orthorhombic CdAsP (I2₁2₁2₁, #24), S atom occupying a P lattice site, growth conditions giving the lowest defect formation energy
functional: r2SCAN with HSE06 band edges
formation energy with the Fermi level at midgap: 0.90 eV

(100)-oriented monoclinic Ag₂HgSiSe₂S₂ surface (C2, #5), terminated by half a plane of Ag, with Se beneath, from the bulk band edges
functional: r2SCAN meta-GGA
ionization potential: 5.1 eV

TiGeSi (Cmcm), (010) surface, ending in Ge over Ti
functional: r2SCAN meta-GGA
average surface stress (fxx + fyy)/2 (positive in tension): 2.1 N/m

Bi6O8S (R-3), O vacancy, site 6c at 0 0 0.4
functional: r2SCAN with HSE06 band edges
remark: further charges may be stable; The perfect crystal gains by a distortion that a defect or a carrier set off in another calculation, so it is probably unstable at 0 K, and these numbers are for the undistorted form
no-phonon line energy for hole trapping by the defect in charge state 0: 2.34 eV
relaxation energy for hole capture in charge state 0: 0.60 eV
mean phonon energy ħω for hole capture at q = 0: 36 meV
classical NMP hole-capture barrier (initial charge state 0): 1.26 eV
photoluminescence peak energy for radiative recombination of a valence-band hole with the defect in charge state 0: 1.74 eV
300 K emission peak width (FWHM) for capture of a VBM hole by the 0 charge state: 0.45 eV